First-principles data

Crystal	Case	Theory	Remark	Binding energy offset of the hafnium 4f7/2 photoemission peak from the substrate's own peak [eV]	Initial-state contribution to the Hf 4f7/2 core-level shift relative to the substrate peak [eV]	Hf 4f7/2 core-level shift from the substrate line (final-state part only) [eV]
amorphous HfO2 bearing 6.7 OH groups per square nanometer	Hf atom (in C7H11HfN; bonded to N and 5 C, and to 3 O of the surface) of the adsorbed product of the step O-H* + O-Hf(C5H5)(NMe2)2* → (O)2Hf(C5H5)(NMe2)* + HNMe2 (earlier: HfCp(NMe2)3 binds at O-H and loses NMe2 as HNMe2), adsorbed at an areal density of 0.84/nm²	r2SCAN ΔSCF on r2SCAN+rVV10 geometries	its lab check passed, but had no case like this; one small patch, and a learned potential made the glass; the product may have lower forms; less sure for a transition metal in a compound	0.05	0.00	0.05